DFT results

Formula	Space group	Functional	a* minus b* in the CIE L*a*b* colour space
NiCu7	R-3m	r²SCAN	-6.4
FePd8	I4/mmm	r²SCAN	-2.5